Calculated properties

Compound  Space group  Functional  G [GPa]  Young's modulus E [GPa]
LiCr5Si8O24  P-1, #2  r²SCAN+U+rVV10  33  83